{"compound": "ZnCrZr₂", "space_group": "P4/mmm", "system": "nickel-for-chromium substitution, 1 in 8", "method": "GGA-PBEsol", "electronic DOS in a window of about ±0.4 eV centered on the Fermi energy [states/eV per atom]": 1.088, "DOS spin polarization near EF [%]": -10.54, "maximum local spin moment [Bohr magnetons]": 0.749}